At the HSE06 hybrid DFT level, Sr and Ge co-doped wurtzite AlN (25% and 25% of cation sites, respectively) (stress-free, one quasi-random Al24Sr12Ge12N48 cell) (remark: the same calculation in r2SCAN+rVV10 missed its lab check) shows a thickness-extensional coupling factor squared, k_t² of 1.4 %.

At the r2SCAN+rVV10 level, w-ZnO with 12.5% Ga and 6.25% compensating vacancies on the cation sublattice (stress-free, one quasi-random Zn39Ga6O48 cell) (remark: not checked against measurements) shows a thickness-extensional coupling factor squared, k_t² of 11.3 %.

At the HSE06 hybrid DFT level, Be and Zr co-doped wurtzite GaN (25% and 25% of cation sites, respectively) (stress-free, one quasi-random Ga24Be12Zr12N48 cell) (remark: not checked against measurements) shows a thickness-extensional coupling factor squared, k_t² of 7.3 %.

According to HSE06 hybrid DFT, Zn and Ge co-doped wurtzite GaN (12.5% and 12.5% of cation sites, respectively) (stress-free, one quasi-random Ga36Zn6Ge6N48 cell) (remark: not checked against measurements) has a thickness-extensional coupling factor squared, k_t² of 1.3 %.

At the r2SCAN meta-GGA level, wurtzite GaN with Ca on 18.8% of the cation sites and compensating vacancies on 6.25% of the N sites (stress-free, one quasi-random Ga39Ca9N45 cell) (remark: not checked against measurements) shows a thickness-extensional coupling factor squared, k_t² of 4.1 %.

According to r2SCAN meta-GGA, Mg-substituted wurtzite ZnS (16.7% cation-site substitution) (stress-free, one quasi-random Zn40Mg8S48 cell) (remark: not checked against measurements) has a thickness-extensional coupling factor squared, k_t² of 0.6 %.

At the DFT-LDA level, Be-substituted wurtzite Zn0.67Mg0.33O (4.17% cation-site substitution) (stress-free, one quasi-random Zn30Mg16Be2O48 cell) (remark: not checked against measurements) shows a thickness-extensional coupling factor squared, k_t² of 11.6 %.